formula & space group & functional & lattice constant a [Å] & lattice constant c [Å] \\
\hline
CuSb$_{2}$GaTe$_{5}$ & No. 156 & PBE+D3(BJ) & 4.127 & 16.32 \\